crystal; space group; case; theory; remark; result
dissociative electron ionisation of an isolated BCl₃(AsH₃) molecule giving neutral BCl₂(AsH₃), Cl⁺ and 2 outgoing electrons; -; -; CCSD(T)//ωB97X-D3(BJ); not checked against measurements; thermochemical onset at 0 K 17.51 eV
GaN; -; Va_Ga–F_N center, total magnetization (μB): 2 for q = +1, 1 for q = 0; DD-r2SCAN; "the spin is unsure; such values missed their lab check"; "vertical emission energy for radiative capture of an electron by the defect in charge state +1 1.64 eV; vertical photoionization energy for electron emission from charge state 0 2.86 eV; vertical photoluminescence energy for hole capture at charge 0 0.83 eV; vertical photoionization energy for hole emission from charge state +1 2.05 eV"
hydrogenated amorphous silicon carbide (SiC:H) with 42% H (modelled as Si40C44H60); -; one HCl molecule, at one cell's bottleneck, in a ring of 9 Si and 9 C atoms, centred 1.59 Å from the nearest atom of the undisturbed glass, closest contact H to H 1.17 Å; transition-state theory on r2SCAN+rVV10; "not checked against measurements; the glass is a bond-switching model; for the intact gas, which may also react with the glass; a lower path may be missing; uncertain by an order of magnitude or more; a real film may be far more permeable"; "log10 of that cell's dilute-gas permeability in mol/(m s Pa) at 25 °C -61.6; log10 of that cell's dilute-gas permeability in mol/(m s Pa) at 200 °C -44.7; log10 of that cell's dilute-gas permeability in mol/(m s Pa) at 400 °C -36.2"
H interstitial at Si₃N₄/polar Al₀.₂₅Ga₀.₇₅N interfaces; -; 5.0 Å into the amorphous Si3N4 from interface 1, the metal face, (0001), of Al0.25Ga0.75N against Si3N4, bonded to 1 N at charge +1, bonded to 1 Si at charge -1; HSE06; "one site in one model; a metastable level; this method missed its lab check; includes rebonding"; "Franck–Condon (vertical) charge transition level, 0 → -1, above the Al₀.₂₅Ga₀.₇₅N valence band edge 2.89 eV; reorganisation energy released in charge state -1 after vertical charge transition from 0 1.34 eV; Franck–Condon (vertical) charge transition level, -1 → 0, above the Al₀.₂₅Ga₀.₇₅N valence band edge 0.60 eV; reorganisation energy released in charge state 0 after vertical charge transition from -1 0.96 eV; ΔQ (0/-1) 2.9 amu^½ Å"
ZrN; Fm3̄m; O randomly substituted for N, 12.0 defects per 100 lattice sites, i.e. 24% of the N sublattice; PBEsol; -; "typical nearest-neighbor distance d(O–O) 3.15 Å; typical distance d(O–N) to the closest N atom 3.18 Å; typical distance d(O–Zr) to the closest Zr atom 2.28 Å; typical nearest-neighbor distance d(N–N) 3.20 Å; typical distance d(N–Zr) to the closest Zr atom 2.22 Å; typical nearest-neighbor distance d(Zr–Zr) 3.13 Å"
gas-phase dissociative ionization e⁻ + TiCp(OH)3 → TiCp(OH)2 + OH⁺ + 2 e⁻; -; -; r2SCAN-D4//ωB97X-D3(BJ); not checked against measurements; thermochemical onset at 0 K 17.16 eV
otherwise clean Si(001)-2×1 with one P atom substituted at the nearest equivalent top-layer site that is not bonded to the site; -; "reaction PH2* → PH* + H* (decomposition of an adsorbed fragment; the group's H moves to a surface Si atom that is two bonds from its site, and its P atom bonds to a surface Si atom that is bonded to its site) at the two atoms of one dimer (Si-PH2 and Si-H), surface cell area 2.36 nm²"; transition-state theory on RPBE//r2SCAN+rVV10; "r2SCAN+rVV10 missed its lab check on barriers; a bare dimer is flat rather than buckled in some state; a structure isn't fully relaxed; its electronic state is in doubt"; "log k (base 10, s⁻¹), 400 °C 5.3; log k (base 10, s⁻¹), 600 °C 6.9; log k (base 10, s⁻¹), 800 °C 8.0; log k (base 10, s⁻¹), 1000 °C 8.7"
LuNi2 Laves phase; Fd-3m; r2SCAN structure; PBEsol; -; "ballistic conductance per unit area across the (001) plane 0.458 ×10¹⁵ S/m²; ballistic conductance per unit area across the (110) plane 0.479 ×10¹⁵ S/m²; ballistic conductance per unit area across the (111) plane 0.490 ×10¹⁵ S/m²"
electron-attachment-induced fragmentation of vapor-phase RuBr(CO)₃ into Ru(CO)₃⁻ and neutral Br; -; -; CCSD(T)//ωB97X-D3(BJ); not checked against measurements; thermochemical onset at 0 K 1.16 eV
amorphous InGaZnO₄ (a-InGaZnO₄); -; "O atom (neighbours Ga at 1.84 Å (which has 3 O), In at 2.14 Å (6 O), In at 2.28 Å (6 O); 2.87 Å from the defect) at an O vacancy (charge +1; the missing O was bonded to 2 Ga and 1 Zn; nearest metals Ga at 1.8 Å, Ga at 1.8 Å, Zn at 2.4 Å, Ga at 3.9 Å and In at 3.9 Å)"; LAK on r2SCAN geometries; "a learned potential made the glass; this form is never the stable one in HSE06"; "s-channel spin population in the atom's projector augmented-wave sphere 0.004 electrons; p-electron spin moment of the atom within its PAW sphere 0.077 electrons"
the reaction Si2H6* → 2 SiH3* on Mo(110) precovered with 10.7 Si per nm²; -; 1.12 nm² cell; RPBE//rev-vdW-DF2; not checked against measurements; reaction energy at infinite separation of the adsorbed species -1.21 eV
CH₃N(CH)CH₂CH(CH₃)O on Ni(111); -; -; r2SCAN+rVV10//rev-vdW-DF2; the same calculation in rev-vdW-DF2 missed its lab check; formation energy ΔE_f with respect to gaseous CH₄, NH₃, H₂O and H₂ 4.41 eV
single interstitial Au atom in a-Cu₅₀Ta₅₀; -; inserted into the largest voids, then relaxed, average over sites; r2SCAN; "this method missed its lab check; a learned potential made the glass; single hops understate the barrier to diffusion"; lowest single-hop migration barrier 1.38 eV
platinum cluster containing 6 atoms, supported on silver(111); -; best structure from the search, no reaction with the substrate; PBEsol; "the same calculation in r2SCAN+rVV10 missed its lab check; a larger cell may hold a lower, longer shape; rests on an intact structure that is metastable against reacting with the surface"; energy cost of splitting off one atom as an isolated adatom 1.81 eV
C₂H₅ on the mixed hafnium/nitrogen-terminated HfN (100) surface; -; -; rev-vdW-DF2; the program warned about an electronic state; "shortest interfacial C–Hf bond, adsorbate C to surface Hf 2.31 Å; longest C-H bond length in the adsorbate 1.12 Å; d(C–C) in the adsorbate 1.53 Å"
(100) 180° DW in polar Pca21-phase HfO₂; -; tetragonal mode keeps its sign, polar-layer registry shifted by half a unit cell, lattice strain of 0% in a and -3% in b, normal to the polar direction; r2SCAN+rVV10; not checked against measurements; "domain wall formation energy (DWE) 577.4 mJ/m²; coherent domain-wall motion barrier per step, with O kept in its cation tetrahedron 8.4 mJ/m²; critical electric field for barrier-free sideways motion of the whole domain boundary at 0 K, with no O leaving its cation tetrahedron 1.1 MV/cm; ΔP across the wall (O staying in its cation tetrahedron) 118.8 μC cm⁻²; excess thickness due to the domain wall 13 pm"